Crystal	Space group	Method	Calculated absorption onset relative to the band gap [eV]	Threshold energy for direct absorption of 10 per micrometer [eV]	α at 589 nm (direct transitions only) [per μm]	Limiting efficiency of a 0.5-micrometre-thick solar cell based on the direct absorption spectrum [%]
Cs2CoRhS4	Fddd	r²SCAN+rVV10 shifted to the HSE06 gap	0.27	1.28	36	23.5